When CH3CH2CH3 adsorbed on Ir(111) is calculated with RPBE//rev-vdW-DF2 (remark: the same calculation in rev-vdW-DF2 missed its lab check), the chemisorption or physisorption energy (negative if bound) is 0.26 eV and the E_f (vs. CH4(g), H2(g)) is 1.86 eV.
We ran RPA+rSE@PBEsol//r2SCAN+rVV10 on adsorbed SiCl4 on clean anatase-TiO2(101) (non-dissociative adsorption, θ = 0.86 nm⁻²) (remark: not checked against measurements; at best metastable, as a reacted form is lower in r2SCAN+rVV10) and found that its E_slab+ads − E_slab − E_ads,free is -0.73 eV.
We ran r2SCAN+rVV10 on the N2H4 + chlorinated monoclinic HfO2(-111) system with 2.3 terminal and 6.9 bridging Cl per nm² (non-dissociative adsorption, θ = 0.76 nm⁻²) (remark: not checked against measurements) and found that its E_slab+ads − E_slab − E_ads,free is -0.77 eV.
We ran r2SCAN+rVV10 on RuO4 adsorbed on the clean Cu(111) surface (non-dissociative adsorption, θ = 1.14 nm⁻²) (remark: this method missed its lab check) and found that its E_slab+ads − E_slab − E_ads,free is -3.62 eV.
When EtI adsorbed on Si(100)-(2×1), with one Cl on each dimer atom (coverage 0.85 per nm², intact) is calculated with HSE06-D3//r2SCAN+rVV10 (remark: not checked against measurements), the E_slab+ads − E_slab − E_ads,free is -0.33 eV.
When O3 on F- and NH-terminated β-Si3N4(0001) (6.0 and 6.0 per nm², respectively) (non-dissociative adsorption, θ = 0.67 nm⁻²) is calculated with RPBE-D3//r2SCAN+rVV10 (remark: not checked against measurements; the gap nearly closes, so it's sensitive to the cell and method), the E_slab+ads − E_slab − E_ads,free is -0.24 eV.
We ran r2SCAN+rVV10 on SiMe3(NMe2) adsorbed on α-cristobalite SiO2(101) with 4.9 F per nm² (non-dissociative adsorption, θ = 0.61 nm⁻²) (remark: not checked against measurements) and found that its E_slab+ads − E_slab − E_ads,free is -0.58 eV.
When CO* on Si-terminated TaSi2(10-12) is calculated with RPBE//rev-vdW-DF2 (remark: the same calculation in rev-vdW-DF2 missed its lab check), the chemisorption or physisorption energy (negative if bound) is -1.03 eV and the formation energy referenced to gas-phase CH4, H2O and H2 is 1.68 eV.